Computed values

Q: What does RPBE//r²SCAN+rVV10 give for the reaction Ge2H6(g) → GeH3* + GeH3* (dissociative adsorption; the two halves go to facing atoms of two dimer rows) at whichever two nearby dimer atoms give the lowest path (bare Si and bare Si) on clean Si(001)-(2×1) surface, εxx = εyy = −1.5% (2.29 nm² cell) (remark: not checked against measurements)?
A: The E_ads of the unreacted molecule (negative = bound) is 0.02 eV and the E_rxn at the most stable site found (product vs. separated reactants) is -1.69 eV.

Q: What does RPBE//r²SCAN+rVV10 give for the etch step (*O)3Hf(OH) + HF(g) → (*O)3HfF + H2O(g) (HF replacing OH; Hf in place of the reacting Si atom) on α-cristobalite SiO2(101) with 4.9 single silanols per nm² (1.63 nm² cell) (remark: not checked against measurements; a lower adsorbed state, with the proton already passed, may exist)?
A: The adsorption energy ΔE_ads of the unreacted species (more negative = more strongly bound) is -0.31 eV.